First-principles data

compound	case	method	remark	Co 2p3/2 BE (vs. EF, one-point calibration to experiment) [eV]
Si-terminated bare CoSi2(111) surface (outermost trilayer Si-Co-Si)	surface Co atom (bonded to 6 Si, and to S of the adsorbate; level with the adsorbate-free surface's top heavy atom) beside reacted SF6 (split into F3S (on Co) and 3 × F (on Si)), at a coverage of 0.91/nm²	r²SCAN ΔSCF on r²SCAN+rVV10 geometries	its lab check passed, but had no case like this; its calibration, in a metal, may not carry over; other products may be lower	779.41
bare Co(0001)	surface Co atom (bonded to 9 Co, and to C of the adsorbate; 0.1 Å above the adsorbate-free surface's top heavy atom) beside reacted MgCp2 (split into C5H5Mg (on Co) and C5H5 (on Co)), coverage 1.19 per nm²	r²SCAN ΔSCF on r²SCAN+rVV10 geometries	its lab check passed, but had no case like this; its calibration, in a metal, may not carry over; other products may be lower; about the mean of a spin-split line	778.38